Tetrakis(dimethylamido)molybdenum adsorbed on a full inhibitor layer of bis(dimethylamino)dimethylsilane (bound by SiMe2(NMe2)2 + H* → SiC4H12N* + C2H7N; 2.1 per nm²) on amorphous SiO2 surface bearing 4.1 OH groups per nm² (1.45 nm² of surface per supercell) was studied in ωB97M-V//r2SCAN+rVV10 (remark: not checked against measurements; one patch of a glass that a learned potential made; the slab has a lower form), where its non-dissociative adsorption energy (negative if bound) equals -0.82 eV.

Tetrakis(dimethylamido)hafnium adsorbed on a full inhibitor layer of pinacolborane (bound by HBpin + H* → BC6H12O2* + H2; 3.3 per nm²), less one molecule per cell, on amorphous HfO2 surface bearing 6.7 OH groups per nm² (1.19 nm² of surface per supercell) was studied in optB88-vdW//r2SCAN+rVV10 (remark: not checked against measurements; one patch of a glass that a learned potential made), where its non-dissociative adsorption energy (negative if bound) equals -1.30 eV.

Within optB88-vdW//r2SCAN+rVV10, Mo(CO)6 adsorbed on a full inhibitor layer of (dimethylamino)dimethyl(octyl)silane (bound by SiMe2(nOct)(NMe2) → SiC12H28N* + ½ H2; 1.1 per nm²), less one molecule per cell, on bare TiN(100) surface (1.78 nm² of surface per supercell) (remark: not checked against measurements; its electronic state is in doubt) is found to have a non-dissociative adsorption energy (negative if bound) of -1.60 eV.

H2O adsorbed on a full inhibitor layer of N,N-dimethylaniline (bound by PhNMe2 → C8H10N* + ½ H2; 1.9 per nm²) on bare Ru(0001) slab (1.57 nm² of surface per supercell) was studied in r2SCAN+rVV10 (remark: this method missed its lab check on layers' densities and losses), where its non-dissociative adsorption energy (negative if bound) equals -0.47 eV.

Within r2SCAN+rVV10, MoCl5 adsorbed on a full inhibitor layer of aniline (bound by aniline → C6H6N* + ½ H2; 3.9 per nm²), less one molecule per cell, on bare Cu(100) slab (1.01 nm² of surface per supercell) (remark: not checked against measurements; the inhibitors move aside, over an unknown barrier) is found to have a non-dissociative adsorption energy (negative if bound) of -3.80 eV.

Tris(tert-butoxy)(hydroxy)silane adsorbed on a full inhibitor layer of aniline (bound by aniline → C6H6N* + ½ H2; 2.7 per nm²), less one molecule per cell, on bare W(110) slab (1.48 nm² of surface per supercell) was studied in r2SCAN+rVV10 (remark: not checked against measurements), where its non-dissociative adsorption energy (negative if bound) equals -1.57 eV.

Within HSE06-D3(BJ)//r2SCAN+rVV10, H2 adsorbed on a full inhibitor layer of acetic acid (bound by AcOH + OH* → C2H3O2* + H2O; 3.4 per nm²) on amorphous WO3 with 4.1 × 10¹⁴ OH/cm² (model of W native oxide) (1.46 nm² of surface per supercell) (remark: r2SCAN+rVV10 missed its lab check on layers' densities and losses; one patch of a glass that a learned potential made; the reference surface relaxed to a lower form) is found to have a non-dissociative adsorption energy (negative if bound) of -0.12 eV.

Bis(ethylcyclopentadienyl)ruthenium adsorbed on (0001) face of beta-Si3N4 with a mixed termination of 6.0 Cl and 6.0 NH per square nanometre (1.50 nm² of surface per supercell) was studied in HSE06-D3(BJ)//r2SCAN+rVV10 (remark: not checked against measurements), where its non-dissociative adsorption energy (negative if bound) equals -0.68 eV.

Tetrakis(dimethylamido)hafnium adsorbed on a full inhibitor layer of butanethiol (bound by BuSH → C4H9S* + ½ H2; 7.0 per nm²) on bare Rh(111) slab (0.99 nm² of surface per supercell) was studied in r2SCAN+rVV10 (remark: not checked against measurements; r2SCAN+rVV10's magnetism here may be an artefact), where its non-dissociative adsorption energy (negative if bound) equals -0.53 eV.

Mo(CO)6 adsorbed on bare Ir(111) slab (1.02 nm² of surface per supercell) was studied in r2SCAN+rVV10, where its non-dissociative adsorption energy (negative if bound) equals -0.58 eV.

H2 adsorbed on a-Al2O3 at 7.2 OH nm⁻² with surface-bound O-Co(CO)2* from the CpCo(CO)2 + O-H* ligand-exchange step with cyclopentadiene elimination (1.11 nm² of surface per supercell) was studied in HSE06-D3(BJ)//r2SCAN+rVV10 (remark: not checked against measurements; one patch of a glass that a learned potential made; the slab has a lower form), where its non-dissociative adsorption energy (negative if bound) equals -0.12 eV.

Trimethoxy(propyl)silane adsorbed on wurtzite CoO(0001) with 5.7 bridging OH per nm² (a model of cobalt's native oxide) (1.40 nm² cell) was studied in HSE06-D3(BJ)//r2SCAN+rVV10 (remark: not checked against measurements; includes a rearrangement of the surface), where its non-dissociative adsorption energy (negative if bound) equals -1.45 eV.

Within rev-vdW-DF2//r2SCAN+rVV10, tetrakis(dimethylamido)hafnium adsorbed on a full inhibitor layer of butanethiol (bound by BuSH + OH* → C4H9S* + H2O; 3.8 per nm²) on amorphous-like RuO2 layer on Ru(0001) with 3.8 surface OH per nm² (modelling Ru's native oxide) (1.57 nm² of surface per supercell) (remark: not checked against measurements; includes a rearrangement of the surface; its electronic state is in doubt; one patch of a glass that a learned potential made) is found to have a non-dissociative adsorption energy (negative if bound) of -0.73 eV.

MoO2Cl2 adsorbed on a full inhibitor layer of butanethiol (bound by BuSH + OH* → C4H9S* + H2O; 5.5 per nm²), less one molecule per cell, on (0001) facet of wurtzite-type ZnO bearing 5.6 bridging hydroxyl (OH) groups per square nanometer (1.44 nm² of surface per supercell) was studied in r2SCAN+rVV10 (remark: not checked against measurements; it binds more strongly between the inhibitors; the polar slab has an unscreened field), where its non-dissociative adsorption energy (negative if bound) equals -0.41 eV.

Tricarbonyl(trimethylenemethane)ruthenium adsorbed on a full inhibitor layer of 3-hexyne (bound by hexyne → C6H9* + ½ H2; 3.0 per nm²), less one molecule per cell, on bare Pt(111) slab (1.67 nm² of surface per supercell) was studied in r2SCAN+rVV10 (remark: not checked against measurements; it binds more strongly between the inhibitors), where its non-dissociative adsorption energy (negative if bound) equals -0.68 eV.

Aniline adsorbed on distorted cubic TaN(100), bare (1.54 nm² of surface per supercell) was studied in r2SCAN+rVV10 (remark: not checked against measurements; a structure isn't fully relaxed; the ideal slab's distortion is peculiar to this cell), where its non-dissociative adsorption energy (negative if bound) equals -2.37 eV.